Q: What does r2SCAN give for Ba2Cu2TeSF2 (space group P4mm)?
A: The energy spacing of the two uppermost valence bands is 0.00 eV.

Q: What does r2SCAN give for Pd2SnSb (space group P-6m2)?
A: The Bader partial charge averaged over Pd sites is -0.52 e, the Bader partial charge averaged over Sn sites is 0.67 e and the Bader partial charge averaged over Sb sites is 0.37 e.

Task: estimate the r2SCAN+rVV10 result for Ni2CoTe3 (space group P21/m).
Answer: Ni 3d projected DOS at the Fermi level (states/eV per Ni atom) 0.52, Co 3d projected DOS at the Fermi level (states/eV per Co atom) 0.50, Te 5s projected DOS at the Fermi level (states/eV per Te atom) 0.010 and Te 5p projected DOS at the Fermi level (states/eV per Te atom) 0.42

Task: estimate the r2SCAN result for Sr2Pd2ZnAl (space group Ibam, No. 72).
Answer: ρλ along the worst axis 58.7 ×10⁻¹⁶ Ω m²

Task: estimate the r2SCAN result for Fe2Pd9Ag (space group P4/mmm, No. 123).
Answer: ρλ along the worst axis 15.6 ×10⁻¹⁶ Ω m² and degree of spin polarization of the current 43 %

Task: estimate the r2SCAN result for Na3PaHf2S6 (space group C2/m).
Answer: formation energy -1.7 eV per atom

Q: What does r2SCAN give for CaAu2Al (space group Pnma)?
A: The CIELAB lightness L* is 81, the CIE a* is 1, the CIELAB b* is 0.00 and the chroma C* is 1.

Q: What does r2SCAN give for Ca(OH)2 (hydrated lime) (space group C2/c, No. 15)?
A: The stiffness matrix element C11 is 85.7 GPa, the stiffness matrix element C12 is 43.1 GPa, the stiffness matrix element C13 is 37.7 GPa, the stiffness matrix element C22 is 106 GPa, the stiffness matrix element C23 is 30.3 GPa and the stiffness matrix element C33 is 95.6 GPa.

Task: estimate the r2SCAN result for Y6AgS5 (space group C2/m, No. 12) (remark: metallic, and in good metals electrons carry most of the heat).
Answer: bulk modulus divided by modulus of rigidity 1.83, longitudinal sound velocity 5.48 km s⁻¹, S-wave velocity V_S 3.08 km s⁻¹, Debye sound velocity v_D 3.43 km s⁻¹, θ_Debye 365 K and minimum lattice thermal conductivity 0.83 W m-1 K-1

Q: What does r2SCAN+rVV10 give for Fr3AuCl2 (space group Immm, No. 71)?
A: The formation energy is -1.5 eV per atom.

Task: estimate the r2SCAN shifted to the HSE06 gap result for Ba2Sn3O8 (space group C2/m, No. 12).
Answer: refractive index extrapolated to infinite wavelength 1.84, high-frequency dielectric constant 3.40, index of refraction at 589 nm 1.87, long-wavelength Δn 0.030, optical birefringence at 589 nm 0.032 and Abbe number 38

Task: estimate the r2SCAN result for Sc6MgBi2 (space group P-62m).
Answer: absorption cross section per particle volume (C_abs/V) for a small sphere immersed in water, 400 to 700 nm 18 μm²/μm³ and absorption cross section per particle volume (C_abs/V) for a small sphere immersed in water, 700 to 1350 nm 6.5 μm²/μm³